Calculated properties

Q: What does a collision-limit estimate on ωB97M-V//PBE0-D3(BJ) give for the gas-phase reaction AlMeCl2(PH3) → AlMeCl2 + PH3 (remark: not checked against measurements)?
A: The log10 k∞ (s⁻¹), upper bound, 200 °C is 11.3, the log10 k∞ (s⁻¹), upper bound, 300 °C is 12.3 and the log10 k∞ (s⁻¹), upper bound, 400 °C is 13.1.

Q: What does a collision-limit estimate on r²SCAN-D4//PBE0-D3(BJ) give for the gas-phase reaction Mn(OAc)2 → Mn(OAc) + OAc (remark: not checked against measurements)?
A: The log10 k∞ (s⁻¹), upper bound, 200 °C is -28.7, the log10 k∞ (s⁻¹), upper bound, 300 °C is -20.4 and the log10 k∞ (s⁻¹), upper bound, 400 °C is -14.5.

Task: estimate the result of a collision-limit estimate on r²SCAN-D4//PBE0-D3(BJ) for the gas-phase reaction WOCl4(NCMe) → WOCl4 + MeCN (NCMe: acetonitrile) (remark: not checked against measurements).
Answer: log10 k∞ (s⁻¹), upper bound, 200 °C 10.7, log10 k∞ (s⁻¹), upper bound, 300 °C 11.8 and log10 k∞ (s⁻¹), upper bound, 400 °C 12.7

Q: What does a collision-limit estimate on ωB97M(2)//PBE0-D3(BJ) give for the gas-phase reaction TaCl5(PH3) → TaCl5 + PH3 (remark: not checked against measurements)?
A: The log10 k∞ (s⁻¹), upper bound, 200 °C is 9.9, the log10 k∞ (s⁻¹), upper bound, 300 °C is 11.1 and the log10 k∞ (s⁻¹), upper bound, 400 °C is 12.0.

Task: estimate the result of a collision-limit estimate on CCSD(T)//PBE0-D3(BJ) for the gas-phase reaction TiCl3(Me-amd) → TiCl3 + Me-amd (Me-amd: N,N'-dimethylacetamidinato) (remark: not checked against measurements; the program warned about an electronic state).
Answer: log10 k∞ (s⁻¹), upper bound, 200 °C -21.0, log10 k∞ (s⁻¹), upper bound, 300 °C -14.0 and log10 k∞ (s⁻¹), upper bound, 400 °C -9.1

Task: estimate the result of a collision-limit estimate on CCSD(T)//PBE0-D3(BJ) for the gas-phase reaction Nb(SiH3)F4 → NbF4 + SiH3 (remark: not checked against measurements).
Answer: log10 k∞ (s⁻¹), upper bound, 200 °C -1.4, log10 k∞ (s⁻¹), upper bound, 300 °C 2.0 and log10 k∞ (s⁻¹), upper bound, 400 °C 4.3

Task: estimate the result of a collision-limit estimate on CCSD(T)//PBE0-D3(BJ) for the gas-phase reaction BMe2(CF3) → BMe2 + CF3 (remark: not checked against measurements).
Answer: log10 k∞ (s⁻¹), upper bound, 200 °C -29.2, log10 k∞ (s⁻¹), upper bound, 300 °C -20.7 and log10 k∞ (s⁻¹), upper bound, 400 °C -14.7

Q: What does a collision-limit estimate on ωB97M-V//PBE0-D3(BJ) give for the gas-phase reaction LaCp2Cl → LaCp2 + Cl (remark: not checked against measurements)?
A: The log10 k∞ (s⁻¹), upper bound, 200 °C is -42.6, the log10 k∞ (s⁻¹), upper bound, 300 °C is -32.2 and the log10 k∞ (s⁻¹), upper bound, 400 °C is -24.9.

Q: What does a collision-limit estimate on PBE0-D3(BJ) give for the gas-phase reaction LaCp2H → LaCp2 + H (remark: not checked against measurements)?
A: The log10 k∞ (s⁻¹), upper bound, 200 °C is -13.4, the log10 k∞ (s⁻¹), upper bound, 300 °C is -8.1 and the log10 k∞ (s⁻¹), upper bound, 400 °C is -4.4.

Q: What does a collision-limit estimate on PBE0-D3(BJ) give for the gas-phase reaction InMe2(GeH3) → InMe2 + GeH3 (remark: not checked against measurements)?
A: The log10 k∞ (s⁻¹), upper bound, 200 °C is -10.0, the log10 k∞ (s⁻¹), upper bound, 300 °C is -5.2 and the log10 k∞ (s⁻¹), upper bound, 400 °C is -1.8.

Task: estimate the result of a collision-limit estimate on ωB97M-V//PBE0-D3(BJ) for the gas-phase reaction Ru(CO)4(PMe3) → Ru(CO)4 + PMe3 (remark: not checked against measurements).
Answer: log10 k∞ (s⁻¹), upper bound, 200 °C -0.7